Computed values

Na2LaHoTe4 [P2/m] by HSE06 hybrid DFT (remark: 4f levels left out) => calculated band gap E_g 1.89 eV
BiHfGe2O8 [I-4m2] by r2SCAN meta-GGA => λ at the reflectance dip 440 nm, reflectivity at the dip 10 %
C11H11NO3 [P-1] by r²SCAN+rVV10 shifted to the HSE06 gap => long-wavelength index of refraction 1.78, electronic contribution to the dielectric constant 3.15, refractive index n (λ = 589 nm) 1.85, Δn(λ → ∞) 0.452, optical anisotropy Δn (589 nm) 0.583, Abbe value 11
Hf4SnSb7 [Pm] by r2SCAN meta-GGA => average atomic basin volume of hafnium from Bader analysis 15.7 Å^3, average atomic basin volume of tin from Bader analysis 24.0 Å^3, average atomic basin volume of antimony from Bader analysis 28.3 Å^3